Simulation summary

## TeSe5 in #5
GGA-PBE results
transverse speed of sound in a polycrystal: 1.294 km/s
elastic Debye temperature: 138.2 K

## K2RbAu3Sb2 in #160
PET-MAD-S 1.6 (machine-learned potential) results
transverse speed of sound in a polycrystal: 1.096 km/s
elastic Debye temperature: 115.9 K

## TiNbCN in #119
PET-OMAD-S (machine-learned potential) results
transverse speed of sound in a polycrystal: 4.967 km/s
elastic Debye temperature: 754.8 K

## SnPbGe2Bi4Te10 in #1
PET-OMAD-S (machine-learned potential) results
transverse speed of sound in a polycrystal: 1.500 km/s
elastic Debye temperature: 155.6 K

## Cd6Zn4S6TeSe3 in #1
PET-OMAD-S (machine-learned potential) results
transverse speed of sound in a polycrystal: 2.007 km/s
elastic Debye temperature: 232.4 K

## CdZnAlGa3O8 in R3m
MACE-MPA-0 (machine-learned potential) results
transverse speed of sound in a polycrystal: 3.333 km/s
elastic Debye temperature: 498.6 K

## Li2Al2Si3GeO12 in P1
SevenNet-0 (machine-learned potential) results
transverse speed of sound in a polycrystal: 4.404 km/s
elastic Debye temperature: 670.8 K

## Ag4I3Br in Pm-3m
SevenNet-0 (machine-learned potential) results
transverse speed of sound in a polycrystal: 1.243 km/s
elastic Debye temperature: 137.1 K

## Ga3Sc2AlPN5 in P3
MACE-MPA-0 (machine-learned potential) results
transverse speed of sound in a polycrystal: 3.342 km/s
elastic Debye temperature: 465.8 K

## ZnCd4SSe2Te2 in #8
PET-OMat-S (machine-learned potential) results
transverse speed of sound in a polycrystal: 1.768 km/s
elastic Debye temperature: 189.8 K

## MgCdZn4O6 in #8
GGA-PBE results
transverse speed of sound in a polycrystal: 2.628 km/s
elastic Debye temperature: 374.9 K

## CsGeBrCl2 in Cm
PET-OMat-S (machine-learned potential) results
transverse speed of sound in a polycrystal: 1.245 km/s
elastic Debye temperature: 125.0 K

## Y5In3O12 in P1
MACE-MPA-0 (machine-learned potential) results
transverse speed of sound in a polycrystal: 3.092 km/s
elastic Debye temperature: 430.3 K

## Y2Sc2AlInN6 in #8
PET-OMat-S (machine-learned potential) results
transverse speed of sound in a polycrystal: 4.360 km/s
elastic Debye temperature: 619.5 K

## In2BrI in Amm2
LDA results
transverse speed of sound in a polycrystal: 1.388 km/s
elastic Debye temperature: 146.4 K

## Ti2TaVGe4Si4 in #21
PET-OMat-S (machine-learned potential) results
transverse speed of sound in a polycrystal: 3.859 km/s
elastic Debye temperature: 515.8 K

## MnW3 in #225
SevenNet-0 (machine-learned potential) results
transverse speed of sound in a polycrystal: 1.544 km/s
elastic Debye temperature: 210.3 K

## L12 Ag3Au in Pm-3m
MACE-MPA-0 (machine-learned potential) results
transverse speed of sound in a polycrystal: 1.503 km/s
elastic Debye temperature: 192.5 K

## CaMgSe2 in #123
GGA-PBEsol results
transverse speed of sound in a polycrystal: 3.046 km/s
elastic Debye temperature: 353.2 K

## Cu3AgBr4 in P-43m
PET-MAD-S 1.6+D3(BJ) (machine-learned potential) results
transverse speed of sound in a polycrystal: 0.979 km/s
elastic Debye temperature: 115.5 K